First-principles data

Calculations on V2ZnN (R-3m) with DFT-r2SCAN yield a resistivity at 300 K of 21.3 μΩ cm.

Calculations on In6Al2Sb5As3 (Cm) with DFT-r2SCAN yield a mean distance from the Sb site to its 4 nearest neighbours of 2.781 Å.

Calculations on MgCdCa2O4 (R3m) with DFT-r2SCAN yield a density of 3.676 g/cm³, a mean distance to the nearest neighbour of 2.125 Å, a lattice constant a of 3.542 Å, a lattice constant c of 35.03 Å and a mean distance from the Ca site to its 4 nearest neighbours of 2.217 Å.

Calculations on Ba2CaB2SeS5 (Cm) with SevenNet-l3i5+D3(BJ) (machine-learned potential) yield a shear modulus (Hill average) of 15.51 GPa, a Young's modulus (Hill average) of 41.42 GPa, a highest zone-centre vibration of the computed cell of 869.4 cm⁻¹, an energy of mixing from Ba2CaB2S6 and Ba2CaB2Se6 in the C2/m structure of -1.852 meV/atom, a Poisson's ratio (Hill average) of 0.335 and a longitudinal speed of sound in a polycrystal of 4.160 km/s.

With PBEsol+SOC, we obtain for Cu2Sb-type MnAlGe (P4/nmm) (+2% uniaxial strain along [001]) a magnetic moment of 0.72 μB/atom. Experimentally, unstrained MnAlGe (Cu2Sb type, P4/nmm) has a saturation moment per atom of 0.567 μB.

With SevenNet-l3i5 (machine-learned potential), we obtain for SrAgPdSi2 (I-4m2) a formation energy of -0.50 eV/atom.

With PET-OMat-S (machine-learned potential), we obtain for Ir3ZnGa2 (P4/mmm) a lowest optical phonon at the zone centre (negative if imaginary) of 64.66 cm⁻¹.

Calculations on ZrTi2TaGe2 (P4mm) with rSCAN yield a density of states within about 0.2 eV of the Fermi level of 0.685 states/eV per atom.

Calculations on Sn2CGe (I-42d) with PET-OMAD-S (machine-learned potential) yield a lowest optical phonon at the zone centre (negative if imaginary) of 74.97 cm⁻¹.

With PET-OMat-S (machine-learned potential), we obtain for Y2PdAg (P4/mmm) ((110) biaxial strain, ε = -2%) (remark: without LO-TO splitting) a highest zone-center phonon of 162 cm-1.

Calculations on SrPdF6 (R-3m) with DFT-PBEsol yield a mean electronic relative permittivity of 3.118, a long-wavelength refractive index (mean over directions) of 1.766 and a birefringence (extraordinary less ordinary index) of 0.144.

With GAM, we obtain for HfRh2Ni (P4/mmm) a lowest optical phonon at the zone centre (negative if imaginary) of 141.1 cm⁻¹.

With SevenNet-0+D3(BJ) (machine-learned potential), we obtain for InGaS2Se (Cmc21) (-2.25% uniaxial strain along [010], other dimensions held) (remark: without LO-TO splitting) a highest zone-center phonon of 346 cm-1.

Calculations on ZrNbIn (I4mm) with PET-OMat-S (machine-learned potential) (remark: without LO-TO splitting) yield a highest zone-center phonon of 177 cm-1.

Calculations on NaTiSe2 (I-4m2) with LDA+SOC yield a density of states within about 0.2 eV of the Fermi level of 0.751 states/eV per atom, a largest spin moment on one atom of 0.605 μB and a largest orbital moment on one atom, in size of 0.010 μB.

With BEEF-vdW, we obtain for La4Al3PtGe4 (C2) a volume of 23.9 Å³/atom.